Within BEEF-vdW on rev-vdW-DF2 geometries, an ordered monolayer of the amine C4H11N (R-NH2 → RNH2*, R = butyl) on uncoated ZrN(100) substrate (3.18 molecules per nm², 1 per cell) (remark: not checked against measurements) is found to have an average reaction energy per adsorbate (uncoated surface and gas as reference, negative = favourable) of -0.96 eV and a work function of the bare surface of 2.70 eV.

the aqueous cleavage of the Si-O bond of Si(OH)2F-OSiH3 (a cluster model of SiO2) by H3PO4 with H3O⁺ (3 further explicit waters, etchant at 1 mol/L, its parts already together, associative path) was studied in ωB97M-V/SMD//B3LYP-D4 (remark: this method missed its lab check; in ωB97M-V/SMD it lies below a neighboring minimum, so is no barrier from that side), where its relative Gibbs energy of TS2 (2 H transfers, 25 °C, separated reactants = 0) equals 68.3 kJ mol⁻¹ and its free energy of the third transition state (Si-O bond breaking) with respect to the isolated reactants at 25 °C equals 67.8 kJ mol⁻¹.

Within rev-vdW-DF2, the dissociative step HfCl → Hf + Cl with all species adsorbed on Hf/N-terminated HfN(100) is found to have a d(Hf–Cl) at the transition state for the bond being cleaved of 3.58 Å, a transition-state imaginary-mode wavenumber with immobile slab atoms, sign dropped of 44 1/cm, a net Bader charge of the adsorbate at the transition state of -0.42 e and a ZPE correction to the forward barrier of -0.01 eV.

Within rev-vdW-DF2, CN-covered Ir(100) (1.19 nm² cell) (remark: lies above a mixture of thinner and denser layers in rev-vdW-DF2) is found to have an average formation energy ΔE_form per adsorbed species at 10.9 adsorbates/nm², with gaseous CH₄, NH₃ and H₂ as references of 2.65 eV.

Solute Sc atoms in Re [P6₃/mmc] was studied in PBEsol on r2SCAN geometries (remark: the same calculation in r2SCAN missed its lab check on differences between solutes), where its equilibrium vacancy-mechanism diffusion activation energy Q, measured from its lowest-energy site equals 4.68 eV.

Within DFT-PBEsol, the Nᵢ defect in bromellite (BeO) (charge -1) is found to have a 4th shortest N–Be interatomic distance of 1.99 Å and a k_stretch(N–Be) for the 4th nearest Be of -0.2 eV/Å².

A Ga atom (bonded to 4 O; 3.38 Å from the defect) at interstitial H (charge +1; as a hydroxyl; nearest metals Ga at 2.4 Å, Zn at 2.7 Å, Ga at 2.8 Å, Zn at 2.8 Å and Ga at 3.4 Å) in amorphous oxide of Ga and Zn in the atomic ratio 1:1 was studied in HSE06 on r2SCAN geometries (remark: such values missed their lab check; a learned potential made the glass), where its ⁷¹Ga QCC (C_Q) equals 22.1 MHz.

Within DFT-r2SCAN, a Ga atom (with a share of the trapped electrons; neighbours O at 1.88, 1.88 and 1.93 Å; nearest metal Zn at 2.52 Å; 1.69 Å from the defect) at an O vacancy holding one H (charge -1; as H on metal; the missing O was bonded to 1 Ga and 3 Zn; nearest metals Zn at 1.5 Å, Ga at 1.7 Å, Zn at 2.0 Å, Zn at 2.3 Å and Ga at 3.4 Å) in In-Ga-Zn oxide (amorphous, 1:3:6 metal atomic ratio) (remark: a learned potential made the glass; metals trap two of the electrons, and in HSE06 such forms are almost never as stable as charge +1) is found to have a change in s-orbital occupation in the atomic sphere relative to the same atom in the defect-free structure of 0.08.

An unsupported 1.94-nm-thick nanosheet with (101̄0) faces, made of Al₃Ir [P6₃/mmc] (16 atomic layers, both faces Al-terminated, 300 K, current along [0001]) was studied in PBEsol on rescaled r2SCAN geometries (remark: not checked against measurements; partly reconstructed from the ideal cut), where its ballistic conductance divided by width (Gb/W) equals 4.82 G₀/nm, its specific ballistic conductance Gb/A equals 0.192 ×10¹⁵ S/m², its ballistic conductance per unit area relative to bulk equals 0.491 and its relative conductivity σ/σ_bulk (constant-τ approximation, same τ for both) equals 0.348.

acid hydrolysis of the Si–N bond in the silicon nitride cluster model SiF₃-N(SiH₃)₂ by H₃O⁺ in aqueous solution (no further explicit waters, etchant at 1 mol/L, associative path) was studied in PBE0-D3(BJ)/SMD//B3LYP-D4 (remark: this method missed its lab check; with so few waters the separated reactants lie too high, so the etchant seems too reactive), where its ΔG of the reactant complex vs. separated reactants (25 °C) equals 27.5 kJ mol⁻¹, its Gibbs free energy of the first transition state (Si-O bond formation) relative to the separated reactants at 25 °C equals 49.0 kJ mol⁻¹, its Gibbs free energy change for forming the intermediate adduct from the separated reactants at 25 °C equals 18.4 kJ mol⁻¹, its ΔG‡ of the second TS (Si–N scission with H transfer, 25 °C) measured from the separated reactants equals 95.1 kJ mol⁻¹ and its relative Gibbs energy of the post-reaction complex (25 °C, separated reactants as zero) equals -47.1 kJ mol⁻¹.

Within DFT-HSE06, a nearest-neighbor v(N)–Be(Ga) pair in wurtzite GaN (net spin 1 μB at charge +1 and 0 μB at charge 0) (remark: one charge is never the lowest (negative U)) is found to have a (+/0) donor level above the valence band of 0.90 eV and a (+/0) donor level below the conduction band of 2.31 eV.

An O atom (bonded to 1 In and 2 Zn; 2.86 Å from the defect) at interstitial H (charge +1; as a hydroxyl; nearest metals Zn at 2.4 Å, In at 2.7 Å, In at 2.7 Å, Zn at 2.9 Å and Zn at 3.0 Å) in In-Ga-Zn oxide (amorphous, 2:1:3 metal atomic ratio) was studied in DFT-r2SCAN (remark: such values missed their lab check; a learned potential made the glass), where its ¹⁷O quadrupole coupling constant (C_Q) equals 5.05 MHz and its electric field gradient asymmetry parameter equals 0.45.

The ligand transfer O* + MoF6 → O-MoF5* + F*, which hands F to a top Sn atom (originally bonded to 5 O) on bare rutile SnO2(110) (1.29 nm² cell) was studied in r2SCAN+rVV10 (remark: sensitive to the slab's thickness; the saddle may be that of another motion), where its qTS(Sn) of the reacting atom (Bader) equals 2.65 e, its qTS(O) of the reacting atom (Bader) equals -1.18 e, its qTS(Mo) of the reacting atom (Bader) equals 3.16 e and its qTS(F) of the reacting atom (Bader) equals -0.74 e.

An O atom (neighbours Ga at 1.82 Å (which has 4 O), In at 2.13 Å (6 O), In at 2.31 Å (5 O); 2.36 Å from the defect) at an O vacancy (charge 0; the missing O was bonded to 2 Ga and 1 Zn; nearest metals Ga at 1.4 Å, Ga at 1.5 Å, Zn at 2.1 Å, Ga at 2.8 Å and Ga at 3.7 Å) in In-Ga-Zn oxide (amorphous, 2:1:1 metal atomic ratio) was studied in LAK with a full core hole on r2SCAN geometries (remark: such values missed their lab check; a learned potential made the glass), where its change in oxygen K-edge X-ray absorption onset energy from that of the same atom without the defect equals -0.10 eV and its O K-edge absorption centroid shift relative to the same atom without the defect equals -0.18 eV.

Within transition-state theory with Eckart tunneling on ωB97M-V//ωB97X-D3(BJ), the homogeneous gas-phase protolytic reaction between IrF₆ and CH₃CH₂OH producing Ir(CH₃CH₂O)F₅ and HF (remark: this method missed its lab check on rates; strong spin-orbit coupling is left out) is found to have a log10 of the high-pressure-limit rate constant (cm³ molecule⁻¹ s⁻¹) at 100 °C of -22.4, a log10 of the high-pressure-limit rate constant (cm³ molecule⁻¹ s⁻¹) at 200 °C of -20.4, a log10 of the high-pressure-limit rate constant (cm³ molecule⁻¹ s⁻¹) at 300 °C of -19.0 and a log10 of the high-pressure-limit rate constant (cm³ molecule⁻¹ s⁻¹) at 400 °C of -18.0.

Within r2SCAN on HSE06 geometries, C on Si's site next to interstitial H in 3C-SiC [F-43m] (3C polytype, charge 0, spin 1/2, about C3v symmetry, nucleus: C with 4 Si at 1.88 to 1.89 Å, 5.07 Å from the atom with the most spin) (remark: in a test radical the isotropic part was over 25% off the all-electron value) is found to have an isotropic HFCC for ¹³C of 8.18 MHz and an axial component b of the carbon-13 hyperfine tensor (A∥ = a + 2b) of 0.15 MHz.

the *Al(N(CH₃)₂)3 + *RuF₅ → *Al(N(CH₃)₂)3F + *RuF₄ step over the Al–Ru-terminated RuAl (110) facet was studied in harmonic transition-state theory on r2SCAN+rVV10//rev-vdW-DF2 (remark: the same calculation in rev-vdW-DF2 missed its lab check on barriers; the energy of spin polarization is rev-vdW-DF2's; the barrier may be far too high, as the top wasn't joined to the reactant; no saddle, as the path falls straight to the products; the slab's lower magnetic state isn't used; further bonds break past the saddle), where its base-10 logarithm of the per-site forward rate constant in s⁻¹ at 200 °C and unit coverages equals 9.1, its base-10 logarithm of the per-site forward rate constant in s⁻¹ at 300 °C and unit coverages equals 9.9, its base-10 logarithm of the per-site forward rate constant in s⁻¹ at 400 °C and unit coverages equals 10.4 and its log₁₀(k_−1/s⁻¹), reverse step, per site with θ = 1 for each reacting adsorbate, T = 300 °C equals -1.4.

Within RPBE on r2SCAN+rVV10 geometries, a shorted metal-ferroelectric-metal structure of Pca2_1 Hf₀.₅Zr₀.₅O₂(001) with O-terminated RuO₂(100) as top and bottom electrodes (8 cation planes thick, ordered alloy, rutile RuO2 strained to fit the film, abrupt single-domain model, polarization counted from cubic fluorite, with 1 O added for each outermost cation at its top interface, polarized toward the top interface) (remark: the same calculation in HSE06 missed its lab check; carriers spilled into the film in r2SCAN+rVV10, so barriers and fields reflect a pinned band edge, not the interface) is found to have an electron Schottky barrier height with polarization pointing away from the interface of 3.26 eV, a Schottky barrier for electrons ΦBn (P toward the contact) of 4.69 eV, a hole barrier height for polarization directed away from the interface of 0.96 eV and a hole SBH at the interface on the head side of the polarization vector of -0.47 eV.

A hydroxyl's H at interstitial H (charge -1; with two electrons trapped on metals) in amorphous oxide of In and Ga in the atomic ratio 3:1 was studied in LAK on r2SCAN geometries (remark: such values missed their lab check, which had only other elements; a learned potential made the glass; most sites may ionize in a larger cell; some sites aren't minima in HSE06; some sites include a lasting rearrangement of the glass; most sites are probably less stable than at charge +1), where its site-averaged ²H NMR quadrupolar coupling magnitude C_Q (32 sites) equals 0.229 MHz, its min. absolute ²H QCC (C_Q, 32 sites) equals 0.091 MHz, its max abs(C_Q) for ²H over 32 sites equals 0.301 MHz, its site-to-site variation in the absolute ²H quadrupole coupling constant C_Q (1σ, 32 sites) equals 0.055 MHz, its mean ²H abs(C_Q), 13 sites whose O is bonded to 2 In equals 0.245 MHz and its mean magnitude of the ²H quadrupolar coupling constant C_Q over the 5 sites whose O is bonded to 2 In and 1 Ga equals 0.247 MHz.

Within r2SCAN on r2SCAN+rVV10 geometries, a surface Ta atom (bonded to 5 N, and to Si of the adsorbate; 0.6 Å below the adsorbate-free surface's top heavy atom) beside intact adsorbed SiCl4 on structurally distorted (100)-oriented cubic TaN with a bare surface (coverage 0.65 per nm²) (remark: the thin slab distorts; the surface is metastable, as it has a lower form; partly dissociated, with a bond stretched by over 18%; at best metastable, as a reacted form is lower) is found to have a ground-state Bader charge of Ta of 1.80 e and a Bader charge on Ta in the core-hole state, including the charge of the hole of 1.28 e.

An O atom (bonded to 4 In at 2.05 to 2.47 Å) (the lower in coupling of 2 such) in amorphous oxide of In and Zn in the atomic ratio 5:1 (defect-free, quenched sample 7) was studied in DFT-r2SCAN (remark: such values missed their lab check; a learned potential made the glass), where its ¹⁷O quadrupole coupling constant (C_Q) equals -3.33 MHz and its electric field gradient asymmetry parameter equals 0.53.

A nearest-neighbor v(B)–Sn(B) pair in c-BN (in the lowest form on its migration path) was studied in DFT-HSE06 (remark: not checked against measurements), where its relaxation volume in charge state -2 with the Fermi level at the valence band maximum equals 16.7 Å^3 and its relaxation volume of the defect with charge -2, electron chemical potential at the CBM equals 15.6 Å^3.

Within r2SCAN+rVV10, an N atom (in C4H13N2OV; bonded to 2 C and V; one of 2 alike) of the adsorbed product of the step O-V(NMe2)3* + H2O → O-V(NMe2)2(OH)* + HNMe2 (earlier: V(NMe2)4 binds at O-H and loses NMe2 as HNMe2) on α-cristobalite SiO₂(101) surface with 4.9 single silanol groups per nm² (coverage 0.61 per nm²) (remark: the product may have lower forms) is found to have a minimum N–C bond length of 1.44 Å, a distance from N to its farthest bonded C neighbor of 1.46 Å, a r(N-V) of 1.82 Å and a vertical position with respect to the top non-H surface atom prior to adsorption of 2.6 Å.

Within PBEsol ΔSCF on r2SCAN+rVV10 geometries, a C atom (in C2H3O2; bonded to 3 H and C) of reacted acetic acid (split into C2H3O2 (on Ti) and H (on O)) on pristine rutile TiO₂(110) (coverage 0.87 per nm²) (remark: not checked against measurements; other products may be lower) is found to have a ΔBE(C 1s) vs. C bonded to 3 H and C in AcOH(g) of -0.41 eV.

Within PBE0-D3(BJ)//ωB97X-D3(BJ), the gas-phase dissociative ionization e⁻ + MoCl4(NMe2) → MoCl4 + NMe2⁺ (rearranged) + 2 e⁻ (remark: not checked against measurements) is found to have a 0 K thermochemical limit for the reaction of 7.60 eV.

Within DFT-r2SCAN, an O atom (bonded to 3 In at 2.02 to 2.15 Å) in amorphous In-Ga oxide (In:Ga = 2:1) (defect-free, quenched sample 5) (remark: such values missed their lab check; a learned potential made the glass) is found to have a ¹⁷O quadrupole coupling constant (C_Q) of 5.04 MHz and an electric field gradient asymmetry parameter of 0.25.

Within r2SCAN on r2SCAN+rVV10 geometries, an O atom (in C4H10AlO3; bonded to O and C; accepting an H bond from O) of the adsorbed product of the step O-AlEt2* + O3 → O-AlEt(CH2CH2-OOOH)* (earlier: AlEt3 monomer binds at O-H and loses Et as C2H6) on hydroxylated α-Al2O3(0001), with 15.3 bridging OH per nm² (coverage 0.73 per nm²) (remark: the product may have lower forms) is found to have a ground-state Bader charge of O of -0.57 e.

Within LAK on r2SCAN geometries, an In atom (bonded to 5 O; 3.38 Å from the defect) at an O vacancy holding two H (charge 0; as two H on metals; the missing O was bonded to 4 Zn; nearest metals Zn at 1.9 Å, Zn at 1.9 Å, Zn at 2.3 Å, Zn at 2.4 Å and Zn at 3.1 Å) in amorphous oxide of In and Zn in the atomic ratio 1:5 (remark: such values missed their lab check, which had only other elements; a learned potential made the glass) is found to have a ¹¹⁵In nuclear quadrupole coupling constant (C_Q) of -153 MHz.

the wet-etch step in which HF₂⁻(aq) cleaves the Zn-O bond of Zn(OH)(H₂O)₂-OGa(OH)₂(H₂O) (a cluster standing in for IGZO, ITO or another oxide of In, Ga, Zn or Sn) (3 further explicit waters, etchant at 1 mol/L, a path on which the metal first binds the new group) was studied in r2SCAN-D4/SMD//B3LYP-D4 (remark: this method missed its lab check; in ωB97M-V/SMD it lies below a neighboring minimum, so is no barrier from that side; includes the metal's uptake of water; the metal may hold too few waters; forms with a further bridge, which can be much lower, were left out), where its free energy of the third transition state (Zn-O bond breaking) with respect to the isolated reactants at 25 °C equals -20.9 kJ mol⁻¹.

The band of the in-plane vibration of H bonded to three Ru (the higher in wavenumber of 2 such; 6 modes per cell) at the reacting site after the step SiH2* → SiH* + H* (earlier: SiH4 dissociates at its bond to H, then the fragment gives H to the face) on clean Ru(0001) (1.0 nm² cell) was studied in r2SCAN+rVV10 (remark: such values missed their lab check in r2SCAN+rVV10; one H had left the Si atom beforehand, which the equation doesn't show; the product may have lower forms), where its position of the band's lowest-lying mode in the harmonic approximation equals 761 1/cm and its ω_harm (highest mode of the band) equals 858 1/cm.

Within DD-RSH-CAM, the Ptᵢ defect in Al₂MgO₄ spinel (remark: a lower state may be missing; this method missed its lab check on levels) is found to have a zero-phonon transition energy for electron capture by the q = +2 defect of 4.66 eV, a relaxation energy for electron capture in charge state +2 of 2.67 eV, a mean phonon energy of the q → q − 1 electron-capture transition with q = +2 of 63 meV, a lower limit of the Huang-Rhys parameter for electron capture at q = +2 of 42.1, a classical nonradiative multiphonon (NMP) barrier for electron capture in charge state +2 of 0.37 eV and an emission maximum assuming radiative electron capture by a center of charge +2 of 2.00 eV.

Within r2SCAN with HSE06 band edges + a polaron self-interaction correction, the Na(Al) defect in luzonite AlAs₄Ga₃ (an ordered alloy) (remark: may be too deep) is found to have a (−/2−) double acceptor level above the valence band of 0.83 eV and a (−/2−) double acceptor level below the conduction band of 0.84 eV.